## La3LuBiSb3 (Amm2)
DFT (PBEsol) results
DOS within ~0.2 eV of E_F: 0.154 states/eV per atom

## C4O2Se4 (P21/c), -0.75% biaxial strain in the (010) plane
r2SCAN+D4 results
volume per atom: 18.9 Å³ per atom

## Zn3Hg3CdTe7 (R3m, no. 160), +2.4% equibiaxial strain in (0001)
HSE06 hybrid DFT results
calculated E_gap: 0.73 eV

## ordered Ta0.5Nb0.5S2 (P2/m, no. 10)
HSE06+D3(BJ) results
DOS within ~0.2 eV of E_F: 0.331 states/eV per atom

## Nb5B6 (Cmmm, no. 65), +1% equibiaxial strain in (001)
OFR2 results
DOS within ~0.4 eV of E_F: 0.292 states/eV per atom

## AlFeCo2 (Fm-3m, no. 225)
TM results
magnetic moment per atom: 1.25 μB/atom
experiment: saturation moment per atom = 1.38 μB (at 4.2 or 5 K)

## Na2SiS3 (Cmc21)
mBJ results
remark: doubtful
effective mass of electrons: 1.37 m_e

## H6SeSBr2 (R3m, no. 160), +1% equibiaxial strain in (0001)
rev-vdW-DF2 results
volume per atom: 15.8 Å³ per atom

## YGeTaO6 (P-31c, no. 163)
SevenNet-l3i5 (machine-learned potential) results
isotropic shear modulus μ (Hill approximation): 68.16 GPa
Young's modulus (Voigt–Reuss–Hill average): 178.1 GPa
c11: 287.9 GPa
c12: 132.5 GPa
c13: 100.2 GPa
c33: 183.8 GPa

## ZnCd5Se4Te2 (P3m1, no. 156)
DFT (PBEsol) results
isotropic shear modulus μ (Hill approximation): 14.45 GPa
Young's modulus (Voigt–Reuss–Hill average): 39.43 GPa
c11: 66.53 GPa
c12: 39.85 GPa
c13: 34.93 GPa
c33: 83.94 GPa

## ordered PbSe0.5Te0.5, isolated sheet
sX-LDA results
remark: doubtful
ionisation energy: 4.73 eV

## Ba2Sr2Se3Te (I4/mmm), at 2 GPa
r2SCAN meta-GGA results
volume per atom: 34.3 Å³ per atom